Q: What does transition-state theory on optB88-vdW//r2SCAN+rVV10 give for the reaction Ru(EtCp)2 → C14H17Ru* + H* (by C-H scission; Ru(EtCp)2 = bis(ethylcyclopentadienyl)ruthenium) at a full inhibitor layer of acetylacetone (enol) (bound by Hacac → C5H7O2* + ½ H2; 3.3 per nm²) on bare Mo(110) (1.54 nm² cell, gas at 10 Pa) (remark: not checked against measurements; assumes that the H is carried off; with estimated vibrations)?
A: The log10 of the site-normalized net reaction rate in s⁻¹ at 150 °C, with competing channels neglected is -21.2, the log10 of the site-normalized net reaction rate in s⁻¹ at 250 °C, with competing channels neglected is -17.4 and the log10 of the site-normalized net reaction rate in s⁻¹ at 350 °C, with competing channels neglected is -14.8.

Q: What does transition-state theory on ωB97M-V//r2SCAN+rVV10 give for the reaction O-H* + MoO2Cl2 → O-MoO2Cl* + HCl at a full inhibitor layer of butanethiol (bound by BuSH + OH* → C4H9S* + H2O; 4.1 per nm²), less one molecule per cell, on a-WO3 with 4.1 OH/nm² (W native oxide model) (A = 1.46 nm², P = 10 Pa) (remark: not checked against measurements; one patch of a glass that a learned potential made; with estimated vibrations)?
A: The log10 of the site-normalized net reaction rate in s⁻¹ at 250 °C, with competing channels neglected is -5.1, the log10 of the site-normalized net reaction rate in s⁻¹ at 400 °C, with competing channels neglected is -4.1 and the log10 of the site-normalized net reaction rate in s⁻¹ at 550 °C, with competing channels neglected is -3.5.

Task: estimate the transition-state theory on ωB97M-V//r2SCAN+rVV10 result for the reaction O-H* + HfCp2Me2 → O-Hf(C5H5)2Me* + CH4 (HfCp2Me2 = bis(cyclopentadienyl)dimethylhafnium) at a full inhibitor layer of butylphosphonic acid (bound by BuPO3H2 + OH* → PC4H10O3* + H2O; 3.4 per nm²), less one molecule per cell, on a-SiO2 (4.1 OH/nm²) (A = 1.45 nm², P = 10 Pa) (remark: not checked against measurements; a higher saddle may lie on the way; a spectator ligand has slipped on or left its metal; one patch of a glass that a learned potential made; the slab has a lower form; with estimated vibrations).
Answer: log10 of the site-normalized net reaction rate in s⁻¹ at 150 °C, with competing channels neglected -3.7, log10 of the site-normalized net reaction rate in s⁻¹ at 250 °C, with competing channels neglected -3.7 and log10 of the site-normalized net reaction rate in s⁻¹ at 350 °C, with competing channels neglected -3.6

Task: estimate the transition-state theory on HSE06-D3(BJ)//r2SCAN+rVV10 result for the reaction C3H9Si* + H2 → C3H10Si + H* at a full inhibitor layer of hexamethyldisilazane (bound by SiMe3(NHSiMe3) + H* → SiC3H9* + SiC3H11N; 2.7 per nm²) on a-Al2O3 (7.2 OH/nm²) (A = 1.11 nm², P = 10 Pa) (remark: r2SCAN+rVV10 missed its lab check on layers' densities and losses; one patch of a glass that a learned potential made; the slab has a lower form; with estimated vibrations).
Answer: log10 of the site-normalized net reaction rate in s⁻¹ at 150 °C, with competing channels neglected -23.8, log10 of the site-normalized net reaction rate in s⁻¹ at 250 °C, with competing channels neglected -18.8, log10 of the site-normalized net reaction rate in s⁻¹ at 350 °C, with competing channels neglected -15.4 and log10 of the site-normalized net reaction rate in s⁻¹ at 450 °C, with competing channels neglected -12.9